First-principles data

Crystal  Symmetry  Theory  Remark  Formation energy per atom [eV per atom]  experiment
cubic gallium arsenate  No. 216  r²SCAN+D3(BJ)  -  -1.50  GaAsO4 (P3121): formation enthalpy = -240.6 kcal/mol, or -1.739 eV/atom (298 K)
monoclinic Ga1 In1 N6 Sc4  No. 10  rSCAN  doubtful: it includes the strain energy of another functional's geometry  -1.46  -
W2MoSi  Ama2  SG4  -  -0.22  -
rhombohedral Pb3 S1 Te3 Zn1  No. 160  DFT-HSE06  -  -0.42  -
Ni4TiGe3  Im-3m  optB86b-vdW  -  -0.28  -
tetragonal In1 Pt1 Rh2  No. 123  N12  -  -0.26  -
trigonal Mg1 Se1 Te2 Zn2  No. 156  DFT-PBEsol  -  -0.59  -
cubic Cr1 F6 Y1  No. 225  DFT-PBEsol  -  -3.36  -
hexagonal Be2 Nb1  No. 191  MS-B86bl  -  -0.19  Be2 Nb1 (Fd-3m): formation enthalpy = -14.6 kcal/mol (298 K)
cubic Ba1 Bi1 Hg1 Na1  No. 216  PET-MAD-S 1.6 (machine-learned potential)  -  -0.73  -
monoclinic Hf1 K2 Li2 Se4  No. 12  PET-OMat-S (machine-learned potential)  -  -1.32  -
monoclinic Cl1 Hg1 I3 Pb2  No. 8  MACE-MPA-0 (machine-learned potential)  -  -0.80  -
BaCuGaSn2  I4mm  PET-OMat-S (machine-learned potential)  -  -0.42  -
tetragonal In1 Zr2  No. 139  BLYP  -  -0.16  -
hexagonal Ni2 Te1 Y2  No. 187  revTPSS  doubtful: it includes the strain energy of another functional's geometry  -0.79  -
La6AlInC2  Fm-3m  TPSS  -  -0.30  -
orthorhombic La1 O1 Se2 Tl1  No. 39  DFT-HSE06  -  -1.73  -
MgY2SnO6  R-3  r²SCAN+D3(BJ)  -  -3.09  -
rhombohedral Cd3 Hg2 S3 Te2  No. 160  PET-OMat-S (machine-learned potential)  -  -0.36  -
Zr2AgAuZn2  P-6m2  DFT-PBEsol  -  -0.37  -
rhombohedral Ir1 K1 S2  No. 166  DFT-r2SCAN  -  -0.56  -
orthorhombic Ge1 Li2 Te3  No. 44  TPSS  doubtful: it includes the strain energy of another functional's geometry  -0.53  -
orthorhombic Ge2 Ir1  No. 58  DFT-PBEsol  -  -0.26  -
GeSb2STe3  R3m  mBEEF  doubtful: it includes the strain energy of another functional's geometry  -0.09  -